r²SCAN+rVV10 run on In_1 on clean AlN(10-10) finished: distance to the nearest N atom (at the easiest hop's saddle) = 2.28 Å, height above the clean surface's outermost atom (at the easiest hop's saddle) = 2.15 Å, Bader charge (at the easiest hop's saddle) = 0.30 e, magnitude of its Hirshfeld spin moment (at the easiest hop's saddle) = 0.34 μB